Calculated properties

compound	symmetry	system	method	remark	result
zinc-blende indium nitride	-	biaxially strained by +1.2% in the (001) plane	LDA	-	energy relative to the unstrained cell 1.734 meV/atom; mean in-plane stress, positive in tension 1.594 GPa
Ti3La4O12	No. 148	biaxially strained by +1.5% in the (0001) plane	PET-OMAD-S (machine-learned potential)	doubtful: the cells may differ in a second way, such as a distortion that only some of them made, so their differences needn't come from the stated change	energy relative to the unstrained cell 31.40 meV/atom; mean in-plane stress, positive in tension 0.612 GPa
Cu2HgSnSe3Te	Cm	-1.5% biaxial strain in the (010) plane	HSE	-	energy relative to the unstrained cell 3.586 meV/atom; mean in-plane stress, positive in tension -1.465 GPa
MgBaB2O5	No. 5	+1% biaxial strain parallel to (100), zero out-of-plane strain	SevenNet-0+D3(BJ) (machine-learned potential)	-	energy relative to the unstrained cell 1.073 meV/atom; mean in-plane stress, positive in tension 1.274 GPa
CaF2-type platinum dialuminide	-	uniaxial strain ∥ [001]: -1.2%	MEAM (force field)	-	energy relative to the unstrained cell -0.779 meV/atom; uniaxial stress, positive in tension 1.008 GPa
MgZn2O3	I-4m2	-1.5% biaxial strain in the (110) plane	GGA-PBEsol	-	energy relative to the unstrained cell 1.832 meV/atom; mean in-plane stress, positive in tension -1.600 GPa
AlIn2P2As	No. 156	biaxially strained by -1.5% in the (0001) plane	GFN1-xTB (tight binding)	-	energy relative to the unstrained cell 4.201 meV/atom; mean in-plane stress, positive in tension -1.848 GPa
LiNbO3-type zinc metagermanate	-	+5.4% shear, axes [1-100] and [11-20]	GGA-PBEsol	-	energy relative to the unstrained cell 9.800 meV/atom; shear stress 6.059 GPa
AlN (aluminum nitride)	-	+3.38% shear, axes [0001] and [11-20]	PET-MAD-S 1.6 (machine-learned potential)	-	energy relative to the unstrained cell 4.360 meV/atom; shear stress 3.977 GPa
ZnHg2CdS4	No. 8	uniaxial strain ∥ [100]: -1%	r²SCAN	-	energy relative to the unstrained cell 0.532 meV/atom; uniaxial stress, positive in tension -0.704 GPa
GaInCu2Se2S2	No. 42	-2.25% strain along the [010] axis, no transverse cell relaxation	SevenNet-0 (machine-learned potential)	-	energy relative to the unstrained cell 3.596 meV/atom; uniaxial stress, positive in tension -2.354 GPa
In2O3 (indium oxide)	No. 60	biaxially strained by +1.5% in the (001) plane	GGA-PBEsol	-	energy relative to the unstrained cell 4.816 meV/atom; mean in-plane stress, positive in tension 4.104 GPa